DFT results

Crystal; Space group; System; Functional; Result
Al2 C1 S1 (11-20) surface; R3m; 5.2 Å film; GGA-PBE; "mean NN distance 2.005 Å; geometric slab thickness excluding atomic radii 3.820 Å; smallest interatomic separation 1.857 Å"
intermetallic PtNi2CuAl6 (11-20) surface; P3m1; 4.1 Å film; r²SCAN; "mean NN distance 2.441 Å; geometric slab thickness excluding atomic radii 2.204 Å; smallest interatomic separation 2.379 Å"
Cd2 S1 Se1 (11-20) surface; P3m1; 6.4 Å film; GGA-PBE; "mean NN distance 2.538 Å; geometric slab thickness excluding atomic radii 4.716 Å; smallest interatomic separation 2.472 Å"
intermetallic Ca3Au (010) surface; Pnma; 9.7 Å film; r²SCAN; "mean NN distance 3.007 Å; geometric slab thickness excluding atomic radii 8.304 Å; smallest interatomic separation 3.004 Å"
C1 S1 Ti4 (100) surface; I-4m2; 8.9 Å film; GGA-PBE; "mean NN distance 2.135 Å; geometric slab thickness excluding atomic radii 7.718 Å; smallest interatomic separation 2.014 Å"
HfCr2; P63/mmc; (10-10) surface, 4.3 Å film; r²SCAN; "mean NN distance 2.402 Å; geometric slab thickness excluding atomic radii 2.887 Å; smallest interatomic separation 2.163 Å"
intermetallic Fe6Co5Ni (010) surface; Cmmm; 17.8 Å film; r²SCAN; "mean NN distance 2.426 Å; geometric slab thickness excluding atomic radii 16.16 Å; smallest interatomic separation 2.343 Å"
NaCrSe2 (sodium chromium selenide); R-3m; (11-20) face, 3.7 Å film; r²SCAN; "mean NN distance 2.539 Å; geometric slab thickness excluding atomic radii 2.200 Å; smallest interatomic separation 2.413 Å"
intermetallic Pt4Pd (100) surface; C2/m; 12.0 Å film; GGA-PBEsol; "mean NN distance 2.683 Å; geometric slab thickness excluding atomic radii 10.76 Å; smallest interatomic separation 2.654 Å"
Sr2CuO3 (strontium copper oxide); Immm; (010) face, 6.0 Å film; GGA-PBE; "mean NN distance 2.137 Å; geometric slab thickness excluding atomic radii 4.027 Å; smallest interatomic separation 1.918 Å"
WSeTe; P63mc; sheet, 3 layers; PBE+D3(BJ); "mean NN distance 2.602 Å; separation of the outermost nuclei along the surface normal 16.79 Å; average interlayer distance d 6.636 Å"
C1 Si3 (11-20) surface; R3m; 6.6 Å film; GGA-PBEsol; "mean NN distance 1.983 Å; geometric slab thickness excluding atomic radii 6.451 Å; smallest interatomic separation 1.828 Å"
pyrite-type PtBi2 (001) surface; -; 13.7 Å film; GGA-PBE; "mean NN distance 2.775 Å; geometric slab thickness excluding atomic radii 11.75 Å; smallest interatomic separation 2.761 Å"
Hg2 Se1 Te1 (11-20) surface; R3m; 9.1 Å film; r²SCAN; "mean NN distance 2.659 Å; geometric slab thickness excluding atomic radii 7.603 Å; smallest interatomic separation 2.603 Å"
Te; -; (100) film, about 11 Å thick, with Se for the outermost Te; GGA-PBEsol; "mean NN distance 2.806 Å; separation of the outermost nuclei along the surface normal 7.776 Å; d_NN between a substituted site and the rest of the film 2.721 Å"
Ge1 Pt2 Si1 (100) surface; Pmn21; 5.5 Å film; GGA-PBE; "mean NN distance 2.426 Å; geometric slab thickness excluding atomic radii 3.857 Å; smallest interatomic separation 2.385 Å"
AgY; Pm-3m; (110) surface, 10.1 Å film; r²SCAN; "mean NN distance 3.011 Å; geometric slab thickness excluding atomic radii 7.699 Å; smallest interatomic separation 2.990 Å"
skippenite (Bi2Se2Te); -; 2D slab, 3 layers; PBE+D3(BJ); "mean NN distance 2.944 Å; separation of the outermost nuclei along the surface normal 26.62 Å; average interlayer distance d 9.668 Å"
C1 Pb1 Si1 Sn1; Pmm2; 2D slab, 3 layers; rev-vdW-DF2; "mean NN distance 2.215 Å; separation of the outermost nuclei along the surface normal 21.81 Å; average interlayer distance d 8.502 Å"
ScAg2; -; (001) film, about 14 Å thick, with Au for the outermost Ag; GGA-PBE; "mean NN distance 2.873 Å; separation of the outermost nuclei along the surface normal 11.74 Å; d_NN between a substituted site and the rest of the film 2.841 Å"
pyrite-type CdS2; Pa-3; (001) surface, 9.4 Å film; GGA-PBEsol; "mean NN distance 2.265 Å; geometric slab thickness excluding atomic radii 7.717 Å; smallest interatomic separation 2.079 Å"
ScZnAlO4 (scandium zinc aluminum oxide); R3m; (11-20) face, 4.8 Å film; GGA-PBEsol; "mean NN distance 1.867 Å; geometric slab thickness excluding atomic radii 3.415 Å; smallest interatomic separation 1.773 Å"
In2ScAlN4; Cm; (010) surface, 3.4 Å film; GGA-PBE; "mean NN distance 1.918 Å; geometric slab thickness excluding atomic radii 2.749 Å; smallest interatomic separation 1.792 Å"
intermetallic CaSr3 (111) surface; Pm-3m; 10.2 Å film; GGA-PBE; "mean NN distance 4.080 Å; geometric slab thickness excluding atomic radii 6.689 Å; smallest interatomic separation 4.033 Å"
As3 Nb2 P1 (100) surface; C2/m; 9.2 Å film; GGA-PBE; "mean NN distance 2.637 Å; geometric slab thickness excluding atomic radii 7.521 Å; smallest interatomic separation 2.556 Å"
FeB-type TiSi; Pnma; (001) surface, 5.0 Å film; GGA-PBEsol; "mean NN distance 2.454 Å; geometric slab thickness excluding atomic radii 4.308 Å; smallest interatomic separation 2.372 Å"
RuNi3N (ruthenium nickel nitride); C2/m; (010) face, 5.9 Å film; GGA-PBE; "mean NN distance 1.834 Å; geometric slab thickness excluding atomic radii 5.440 Å; smallest interatomic separation 1.729 Å"
TiP (titanium phosphide); P63/mmc; (11-20) face, 3.5 Å film; GGA-PBEsol; "mean NN distance 2.378 Å; geometric slab thickness excluding atomic radii 2.295 Å; smallest interatomic separation 2.377 Å"
CoNiSi2 (cobalt nickel silicide); Pmm2; (110) face, 4.3 Å film; GGA-PBEsol; "mean NN distance 2.287 Å; geometric slab thickness excluding atomic radii 2.328 Å; smallest interatomic separation 2.245 Å"
intermetallic Fe2CoNi2 (110) surface; I4/mmm; 7.0 Å film; GGA-PBEsol; "mean NN distance 2.425 Å; geometric slab thickness excluding atomic radii 5.315 Å; smallest interatomic separation 2.401 Å"
Li2F (lithium fluoride); P-3m1; (11-20) face, 7.2 Å film; GGA-PBE; "mean NN distance 1.900 Å; geometric slab thickness excluding atomic radii 5.776 Å; smallest interatomic separation 1.840 Å"
Bi2 O2 Se1 (101) surface; I4/mmm; 7.4 Å film; GGA-PBEsol; "mean NN distance 2.314 Å; geometric slab thickness excluding atomic radii 5.797 Å; smallest interatomic separation 2.155 Å"